Computed values

| compound | symmetry | method | hole Fröhlich polaron binding energy [meV] | electron Fröhlich polaron binding energy [meV] |
|---|---|---|---|---|
| tetragonal BeGeAs2 | I-42d | r²SCAN | 3 | 3 |
| MgO | Fm-3m | r²SCAN | 352 | 155 |
| tetragonal Zn2SnSiAs4 | I-4 | r²SCAN | 5 | 2 |
| wurtzite CdS | - | r²SCAN | 47 | 20 |
| zinc selenide (ZnSe) | - | r²SCAN | 26 | 12 |
| hexagonal strontium gallium nitride (Sr6GaN5) | P63/mcm | r²SCAN | 149 | 56 |
| monoclinic B4C | Cm | r²SCAN | 17 | 21 |
| orthorhombic BaSbF5 | Pbcm | r²SCAN | 347 | 182 |